First-principles data

* W3S4Se2 in Cm: PBE+D3(BJ) (remark: doubtful) mean electron mass 0.52 electron masses